DFT results

r²SCAN predicts that Al3B2 in Pn-3m has a maximum local magnetic moment of 0.05 Bohr magnetons, a volume magnetization μ0M of 0.03 T and a spin polarization ratio at the Fermi energy (absolute value) of 10 %.
r²SCAN gives Lu3FeCo2C3 in P-4m2 a maximum local magnetic moment of 1.88 Bohr magnetons, a volume magnetization μ0M of 0.00 T, a spin polarization ratio at the Fermi energy (absolute value) of 0.00 % and an energy change from FM to the most stable non-FM ordering of -83.6 meV per magnetic atom.